Computed values

Task: estimate the RPBE on r2SCAN geometries result for the coherent twin boundary on (10-11) in Ti (titanium) (space group P63/mmc) (remark: not checked against measurements).
Answer: fault energy per unit area 132 mJ/m²